Simulation summary

gaseous Co(O2CH), name: (formato)cobalt
functional: ωB97M-V//ωB97X-D3(BJ)
Co 4s share of the extra electron's orbital in the rearranged anion: 75 %
O 2p share of the extra electron's orbital in the rearranged anion: 6 %
share of the extra electron's orbital in the rearranged anion that lies outside the free atoms' occupied shells: 14 %
root-mean-square radius of the extra electron's orbital in the rearranged anion: 2.0 Å

Au(111) with 5.2 Cl per nm² on its terrace, etch step *AuCl + *Cl → AuCl2(g) (the Au is an adatom, and takes Cl from the terrace), 1.16 nm² cell
functional: rev-vdW-DF2//r²SCAN+rVV10
remark: not checked against measurements
reaction energy (to the adsorbed products, before desorption): -0.76 eV

RhCl(CO)3 → Rh(CO)3 + Cl (gas phase)
functional: ωB97M-V//ωB97X-D3(BJ)
remark: not checked against measurements
bond dissociation energy at 0 K: 3.71 eV

non-crystalline SiCN hydrogenated to 39 at.% H (cell formula Si36N22C28H54), reaction Si-CH3 + H2 → Si-H + CH4 of one molecule with one Si-CH3 bond, for one 1.86 Å Si–C bond selected for low transition-state energy, attacked Si coordinated by 3 N and 1 C, leaving C by 3 H and 1 Si, at 109°, 112° and 113° to the breaking bond
functional: rev-vdW-DF2 on r²SCAN+rVV10 geometries
remark: not checked against measurements; the glass is a bond-switching model
energy of the molecule beside the bond before it reacts (relative to the free gas and the empty glass): -0.13 eV

Si-rich a-SiN:H with 13 at.% H (Si52N56H16 model), reaction Si-N + HF → Si-F + H-N of one molecule with one Si-N bond, one scissile bond of 1.75 Å, chosen for a low-energy TS, Si under attack linked to 3 N and 1 Si, leaving-group N linked to 3 Si at 113° and 116° to the scissile bond
functional: r²SCAN+rVV10
remark: the glass is a bond-switching model; the attacked bond doesn't fully break
zero-point correction to the reaction energy (from the free gas and the empty glass): 0.13 eV

Al(CH3CH(CH2)CH3)(Cp)* → Al(Cp)* + CH3CH(CH2)CH3* on Al/Ni-terminated NiAl(110)
functional: rev-vdW-DF2
Al-C distance in the transition state (breaking bond): 2.73 Å
magnitude of the transition state's imaginary frequency (rigid slab): 81 cm-1
net Bader charge on the adsorbate in the transition state: 0.08 e
zero-point correction to the forward barrier: -0.01 eV

F-loss channel forming VO2⁻ in DEA to gaseous VO2F
functional: CCSD(T)//ωB97X-D3(BJ)
remark: not checked against measurements; some of this molecule's thresholds have a large triples correction
thermochemical threshold energy at 0 K: 4.02 eV

gaseous FeBr(CO)4⁺, singlet, cation of: bromotetracarbonyliron
functional: ωB97X-D3(BJ)
remark: a ground state's spin is unsure
largest C-Fe-C angle: 170 degrees

surface reaction IrF6(ads) + Si(ads) → IrF5(ads) + SiF(ads) on Ir(211)
functional: r²SCAN+rVV10//rev-vdW-DF2
remark: this method puts whole depositions too far uphill
reaction energy (each species adsorbed separately): -3.13 eV

reaction Al(acac)(CH3)* → Al(CH3)* + acac* on Ni(111), acac: acetylacetonate
functional: optB88-vdW//rev-vdW-DF2
remark: this method puts whole depositions too far uphill
reaction energy (each species adsorbed separately): 1.02 eV

gas-phase dissociation NEtMe2⁺ → NMe2 + C2H5⁺, parent molecule: ethyldimethylamine
functional: ωB97M-V//ωB97X-D3(BJ)
remark: not checked against measurements
dissociation energy at 0 K: 3.65 eV

hydroxylated MgO(111) (13.1 bridging OH/nm²), surface Mg atom (bonded to 6 O; 1.1 Å below the surface's top heavy atom; one of 12 alike)
functional: r²SCAN ΔSCF on r²SCAN+rVV10 geometries
remark: its calibration, in a metal, may not carry over
core-level Mg 2p3/2 binding energy (from the vacuum level, calibrated to one measured line): 51.65 eV

the aqueous cleavage of the Al-N bond of [Al(OH)3-NH2]⁻ (a cluster model of AlN in an alkali) by H2O2 (keeping its O-O bond), 3 further explicit waters, etchant at 1 mol/L, a path on which the metal first binds the new group
functional: PBE0-D3(BJ)/SMD//B3LYP-D4
remark: this method missed its lab check; the metal has fewer neighbors than in many solids, so may react far more easily than its film; the metal may hold too few waters; ωB97M-V's barriers on metals are below measured ones
Gibbs energy barrier at 25 °C (largest rise from the reactants or any minimum reached first): 39.3 kJ/mol
log10 of the Eyring rate per bond in s⁻¹ (25 °C, 1 mol/L of etchant): 5.9

TaF5 on clean α-Al2O3(0001), molecular adsorption, coverage 0.73 nm⁻²
functional: r²SCAN+rVV10
shortest bond from adsorbate Ta to surface O: 2.09 Å
shortest bond from adsorbate F to surface Al: 1.77 Å
largest change in Ta-F bond length on adsorption: 0.324 Å

Si(OH)3-N(SiH3)2 + H2O reaction in aqueous solution (Si–N cleavage, silicon nitride cluster model), associative mechanism, in pure water, 3 extra water molecules treated explicitly
functional: PBE0-D3(BJ)/SMD//B3LYP-D4
remark: this method missed its lab check; the change with temperature is unreliable; ωB97M-V's Si-N barriers are far below those from measured etch rates
log10 of the Eyring rate per bond in s⁻¹ (80 °C, in pure water): -2.8
log10 of the Eyring rate per bond in s⁻¹ (160 °C, in pure water): -1.9

hydroxylated monoclinic HfO2(-111), with 2.3 terminal OH and 2.3 bridging OH per nm², Si atom (bonded to 3 H and Si) of intact adsorbed Si2H6, coverage 0.76 per nm²
functional: r²SCAN ΔSCF on r²SCAN+rVV10 geometries
remark: its lab check passed, but had no case like this
core-level Si 2p3/2 binding energy (from the vacuum level of the adsorbate-free surface, calibrated to one measured line): 104.72 eV

wurtzite CdSe (space group P63mc), Ru on Cd's site, with the pure elements as reservoirs
functional: HSE06
remark: a hybrid suits this metal reservoir poorly; not checked against measurements
formation energy with Fermi level in mid gap: 2.51 eV
most stable charge with Fermi level in mid gap: 0.00 e
formation energy with Fermi level at valence band top (charge +2): 1.43 eV
formation energy with Fermi level at valence band top (charge +1): 1.86 eV
formation energy with Fermi level at valence band top (charge 0): 2.51 eV

HCl* + O* → OH* + Cl* step on the Al/Ir-terminated (110) facet of IrAl
functional: rev-vdW-DF2
remark: not checked against measurements
reaction energy (each species adsorbed separately): -0.97 eV

hydrogen interstitial close to the amorphous HfO2/amorphous Al2O3 interface, site in a-Al2O3 at 0.3 Å from interface no. 2, bound to 1 O in the +1 state and to 2 Hf in the -1 state
functional: TASK
remark: one site in one model; a metastable level in HSE06; not converged with the cell's size; the same calculation in HSE06 missed its lab check
transition level above valence band of amorphous HfO2 (0/-1): 0.91 eV

gaseous CH3CO, name: acetyl radical
functional: ωB97M-V//ωB97X-D3(BJ)
change in the cation's energy on relaxing from the neutral's geometry: -1.55 eV

clean W(110) surface, reaction [C4H10N]* + MoCl5 → Cl* + [C4H10N]MoCl4* at a full inhibitor layer of butylamine (bound by BuNH2 → C4H10N* + ½ H2; 6.1 per nm²), less one molecule per cell,, 1.48 nm² supercell
functional: r²SCAN+rVV10
remark: not checked against measurements
reaction energy (from the separated reactants to the adsorbed products): -3.29 eV
reaction energy (from the separated reactants to the separated products): 0.05 eV

gaseous OsOF, name: fluorooxoosmium
functional: ωB97M-V without VV10//ωB97X-D3(BJ)
remark: not checked against measurements
mean static electronic polarizability: 5.87 Å³

Ti(N(CH3)2)2Cl2 adsorbed on Al-terminated Al3Ti(110)
functional: rev-vdW-DF2
remark: this method missed its lab check
adsorption energy (negative if bound): -2.17 eV
formation energy (against Ti(s), CH4(g), NH3(g), HCl(g) and H2(g)): -2.13 eV

the 180° domain wall on (10-10) in wurtzite CdS, the zigzag inversion boundary IDB*, at -3% biaxial strain across the polar axis
functional: LDA on r²SCAN+rVV10 geometries
remark: not checked against measurements
wall energy: 151 mJ/m²
barrier for the whole wall to move one step: 278.1 mJ/m²

gaseous Hf(EtCp)(NMe2), name: (dimethylamido)(ethylcyclopentadienyl)hafnium
functional: binary-encounter-Bethe (BEB) theory on Hartree-Fock orbitals with an ωB97M-V threshold
remark: not checked against measurements; Hartree-Fock's electronic state may differ from DFT's; spin-contaminated
peak total electron-impact ionization cross section: 29.6 Å²
electron energy at the peak of the ionization cross section: 70 eV

4H-SiC, B_C-V_C associate, 4H polytype, charge -1, on the C site with 4 Si at 1.89 Å, atom: C with 4 Si at 1.85 to 1.89 Å, 3.1 Å from the defect
functional: PBEsol ΔSCF on r²SCAN geometries
remark: such values missed their lab check
core-level C 1s binding-energy shift (relative to the same site in the perfect crystal): -0.65 eV
core-level C 1s binding-energy shift (relative to the mean over C's sites in the perfect crystal): -0.68 eV

gas-phase reaction ReO3(OtBu) → ReO3 + OtBu
functional: ωB97M-V//PBE0-D3(BJ)
remark: not checked against measurements
bond dissociation enthalpy at 298 K: 406.9 kJ/mol
Gibbs energy of reaction at 298 K and 1 bar: 353 kJ/mol
Gibbs energy of reaction at 500 K and 1 bar: 314 kJ/mol
Gibbs energy of reaction at 700 K and 1 bar: 275 kJ/mol

amorphous AlF3 (a-AlF3), reaction Al(hfac)* + F* + Hhfac(g) → Al(hfac)2* + HF(g) at a top Al atom (originally bonded to 5 F), 1.39 nm² surface cell
functional: rev-vdW-DF2//r²SCAN+rVV10
remark: not checked against measurements; crowded by its periodic images; one site of one small amorphous model
reaction energy of the ligand's uptake: -0.11 eV

amorphous 4:1:1 indium-gallium-zinc oxide, Zn atom (neighbours O at 1.91, 2.02, 2.16 and 2.16 Å; H at 1.73 Å; nearest metal In at 2.98 Å; 1.73 Å from the defect) at an O vacancy holding one H (charge -1; as H on metal; the missing O was bonded to 2 In, 1 Ga and 1 Zn; nearest metals Zn at 1.8 Å, In at 1.8 Å, Zn at 2.5 Å, In at 2.7 Å and In at 3.5 Å)
functional: r2SCAN
remark: not checked against measurements; a learned potential made the glass; it may ionize in a larger cell; metals trap two of the electrons, and in HSE06 such forms are almost never as stable as charge +1; without the cell's charged background, about 0.2 eV higher per unit of positive charge; with the core hole its sign may differ
initial-state Zn 1s binding-energy shift (relative to its element's mean in the defect-free film): 0.25 eV
initial-state Zn 1s binding-energy shift (relative to the same atom without the defect): 0.37 eV

hydroxylated hexagonal La2O3(0001), with 10.0 OH per nm², reaction O-H* + AlCl3 → O-AlCl2* + HCl (first ligand exchange), 1.20 nm² cell
functional: rev-vdW-DF2//r²SCAN+rVV10
remark: r2SCAN+rVV10 missed its lab check on barriers; the saddle may be that of another motion
activation barrier (from an intermediate): 1.26 eV
transition-state energy (relative to the separated reactants): -2.59 eV
reverse barrier (from an intermediate): 1.03 eV
overall barrier (largest rise from any state to a later one, desorption included): 1.62 eV

CoSi2 (space group Fm-3m), Si randomly substituted for Co, 5.8 defects per 100 lattice sites, i.e. 17% of the Co sublattice
functional: PBEsol
root-mean-square displacement of the atoms from their lattice sites: 0.11 Å
largest principal strain against the perfect crystal at equal volume (in any cell, uncertain by up to 2 points): 1.0 %

the reaction chain-C6* → CCCC* + C2* on Si-terminated C54-TiSi2(111), chain-C6: a chain of bare carbon atoms
functional: harmonic transition-state theory on RPBE//rev-vdW-DF2
remark: the surface itself rearranges
log10 of the forward rate constant in s⁻¹ (200 °C): 1.7
log10 of the forward rate constant in s⁻¹ (300 °C): 3.8
log10 of the forward rate constant in s⁻¹ (400 °C): 5.3
log10 of the backward rate constant in s⁻¹ (300 °C, per site at unit coverages): 8.8